| Crystal | Case | Theory | Remark | Result |
|---|---|---|---|---|
| amorphous form of Ga2O3 | Ga atom (bonded to 5 O; 3.34 Å from the defect) at an O vacancy holding one H (charge +1; as H on metal; the missing O was bonded to 3 Ga; nearest metals Ga at 1.7 Å, Ga at 1.9 Å, Ga at 2.1 Å, Ga at 3.3 Å and Ga at 3.4 Å) | r2SCAN meta-GGA | such values missed their lab check; a learned potential made the glass | quadrupole coupling C_Q of ⁷¹Ga 13.3 MHz; field-gradient asymmetry η 0.32 |
| melt-quenched amorphous InGaZnO4 (quench rate 270 K/ps) | Ga atom (bonded to 5 O; 3.85 Å from the defect) at an O vacancy holding one H (charge +1; as H on metal; the missing O was bonded to 2 In and 2 Ga; nearest metals Ga at 1.9 Å, In at 2.2 Å, Ga at 2.6 Å, In at 2.8 Å and In at 3.5 Å) | r2SCAN meta-GGA | such values missed their lab check; a learned potential made the glass | quadrupole coupling C_Q of ⁷¹Ga 20.4 MHz; field-gradient asymmetry η 0.05 |
| amorphous Ga-Zn oxide (Ga:Zn = 5:1) | Ga atom (bonded to 5 O; 2.56 Å from the defect) at interstitial H (charge +1; as a hydroxyl; nearest metals Ga at 2.5 Å, Ga at 2.5 Å, Zn at 2.5 Å, Zn at 2.5 Å and Ga at 2.6 Å) | r2SCAN meta-GGA | such values missed their lab check; a learned potential made the glass; includes a lasting rearrangement of the glass | quadrupole coupling C_Q of ⁷¹Ga -17.7 MHz; field-gradient asymmetry η 0.05 |
| amorphous In-Ga-Zn oxide (In:Ga:Zn = 3:1:2) | Ga atom (bonded to 5 O at 1.86 to 2.06 Å), defect-free, quenched sample 3 | HSE06 on r2SCAN geometries | such values missed their lab check; a learned potential made the glass | quadrupole coupling C_Q of ⁷¹Ga -18.1 MHz |
| amorphous 1:3:2 indium-gallium-zinc oxide | Ga atom (bonded to 4 O; 3.24 Å from the defect) at an O vacancy holding two H (charge 0; as two H on metals; the missing O was bonded to 2 In and 1 Ga; nearest metals In at 1.8 Å, Ga at 1.8 Å, In at 2.3 Å, Ga at 3.1 Å and Ga at 3.2 Å) | r2SCAN meta-GGA | such values missed their lab check; a learned potential made the glass | quadrupole coupling C_Q of ⁷¹Ga 23.0 MHz; field-gradient asymmetry η 0.45 |
| amorphous In-Ga-Zn oxide (In:Ga:Zn = 1:3:6) | Ga atom (bonded to 4 O; 3.29 Å from the defect) at an O vacancy (charge 0; the missing O was bonded to 1 Ga and 2 Zn; nearest metals Zn at 1.6 Å, Ga at 1.6 Å, Zn at 2.2 Å, Zn at 2.6 Å and Ga at 3.3 Å) | HSE06 on r2SCAN geometries | such values missed their lab check; a learned potential made the glass | quadrupole coupling C_Q of ⁷¹Ga 27.2 MHz |
| amorphous In-Ga-O with In:Ga = 3:1 | Ga atom (bonded to 4 O; 3.46 Å from the defect) at interstitial H (charge +1; as a hydroxyl; nearest metals In at 2.4 Å, Ga at 2.7 Å, In at 2.7 Å, In at 2.8 Å and In at 2.9 Å) | r2SCAN meta-GGA | such values missed their lab check; a learned potential made the glass | quadrupole coupling C_Q of ⁷¹Ga 14.8 MHz; field-gradient asymmetry η 0.54 |
| amorphous 3:2:1 indium-gallium-zinc oxide | Ga atom (bonded to 5 O; to 4 O without the defect; 2.51 Å from the defect) at interstitial H (charge -1; as a hydroxyl; nearest metals Zn at 2.5 Å, Ga at 2.5 Å, In at 2.7 Å, In at 2.8 Å and Ga at 3.0 Å) | LAK on r2SCAN geometries | such values missed their lab check; a learned potential made the glass; metals trap two of the electrons, and in HSE06 such forms are almost never as stable as charge +1 | quadrupole coupling C_Q of ⁷¹Ga -17.5 MHz |